Simulation summary

compound; system; functional; remark; result
acid ionization of [Fe(H2O)6]³⁺ in water to H⁺ and the conjugate base [Fe(OH)(H2O)5]²⁺; -; ωB97M-V/SMD//B3LYP-D4 with no outer waters and a literature proton hydration energy; "this method missed its lab check; the method's mean absolute error on like measurements is 4.1 log units"; "acid ionization constant (pK_a) at 25 °C -8.8; standard reaction free energy ΔG° at 25 °C -50.5 kJ/mol"
gas-phase dissociation ZrCp2Cl⁻ → ZrCpCl⁻ + Cp; -; ωB97M-V//ωB97X-D3(BJ); "not checked against measurements; a ground state's spin is unsure"; ΔE of dissociation at 0 K 4.36 eV
aqueous-phase reaction of H3PO4 with SiH(OSiH3)2–OSiH3 (hydrogen silsesquioxane cluster model) that breaks the Si–O bond; 3 additional explicit water molecules, 1 M etchant, associative mechanism; ωB97M-V/C-PCM//B3LYP-D4; "this method missed its lab check; in ωB97M-V/SMD it lies below a neighboring minimum, so is no barrier from that side"; Gibbs free energy of TS2 (Si–O bond cleavage with H transfer) relative to the separated reactants at 25 °C 68.9 kJ/mol
Si(100)-(2×1):H with one H on each dimer atom; etch step (*Si)2(*SiH)SiH + F2(g) → (*Si)2(*SiH)SiF + HF(g) (F2 replacing H), simulation cell with a 1.18 nm² cross-section parallel to the surface; r²SCAN+rVV10; -; length of the Si–F bond formed in the reaction, in the product geometry 1.61 Å
Ti(CH3NCH2)(N(CH3)2)3 adsorbed on Al-terminated Al3Ti(110); -; r²SCAN+rVV10//rev-vdW-DF2; the same calculation in rev-vdW-DF2 missed its lab check; formation energy relative to Ti(s), CH4(g), NH3(g) and H2(g) 5.31 eV
amorphous InGaZnO4; "O atom (of a hydroxyl; neighbours Ga at 1.96 Å (which has 5 O), Zn at 2.12 Å (4 O), In at 2.40 Å (5 O); H at 0.996 Å; 1.0 Å from the defect) at interstitial H (charge +1; as a hydroxyl; nearest metals Ga at 2.5 Å, Zn at 2.6 Å, Zn at 2.7 Å, In at 2.7 Å and Zn at 3.1 Å)"; HSE06 ΔSCF on r²SCAN geometries; "a learned potential made the glass; without the cell's charged background, about 0.2 eV higher per unit of positive charge"; E_B(O 1s) − ⟨E_B(O 1s, defect-free film)⟩ 1.45 eV
aluminum-doped HfO2 in the polar Pca2_1 phase, Al on 6.25% of cation sites with compensating V_O on 1.56% of O sites; σ = 0, one Hf30Al2O63 SQS supercell, coherent polarization reversal with polar/spacer layer exchange; r²SCAN+rVV10; "not checked against measurements; another path to the same state is lower"; ferroelectric switching barrier 75.3 meV per formula unit
one copper atom on an unsupported 1H-MoS2 monolayer with two neighbouring sulfur vacancies on the upper side; -; RPBE on r²SCAN+rVV10 geometries; the same calculation in r2SCAN+rVV10 missed its lab check; "depth of the deepest binding site below the free-atom energy (positive if bound) 2.32 eV; energy of the transition state for crossing the sheet, with the free atom as zero 1.66 eV; energy at the most stable site relative to an adatom on the pristine sheet -1.54 eV; E_TS for penetration vs. adatom on the pristine sheet 2.44 eV"
SiO2 (amorphous, surface OH: 4.1 nm⁻²); "band of the rock of CH3 bonded to Si (mixed with the motion of the slab's own bonds; antisymmetric Si-C stretch of CH3 bonded to Si; the 3rd highest in wavenumber of 3 such; one mode per cell) at the reacting site after the step O-H* + O-SiMe2(NMe2)* → (O)2SiMe2* + HNMe2 (earlier: SiMe2(NMe2)2 binds at O-H and loses NMe2 as HNMe2), cell covering 1.5 square nanometres"; rev-vdW-DF2; "such values missed their lab check in r2SCAN+rVV10; one small patch, and a learned potential made the glass; the product may have lower forms; less sure, as it couples to atoms that were held"; harmonic vibrational frequency 676 1/cm
single Mo adatom on free-standing pristine monolayer 1H-MoS2 under 6% biaxial tensile strain; at the transition state for crossing the sheet; r²SCAN+rVV10; -; E_def of the sheet 3.07 eV
(01-12) InF3; reaction In* + 3 F* + CH4(g) → In vacancy + InF2(CH3)(g) + HF(g) at a top In atom (originally bonded to 6 F), simulation cell with a 1.17 nm² cross-section parallel to the surface; ωB97M-V//r²SCAN+rVV10; r2SCAN+rVV10 missed its lab check on which materials etch; overall ΔE per removed atom 5.23 eV
substitutional La on the Ti site in the TiN(001)/m-HfO2(010)/TiN(001) metal–insulator–metal stack; mixed N/O site (5 N, 1 O), 1.0 Å from the electrode's outermost plane at interface 1, 9.4×10¹³ cm⁻²; DFT (r2SCAN); "one site in one model; includes a wider rearrangement of the stack; not checked against measurements"; energy of formation with respect to double hexagonal close-packed lanthanum and hexagonal close-packed titanium, with the Fermi level set by the electrode 0.74 eV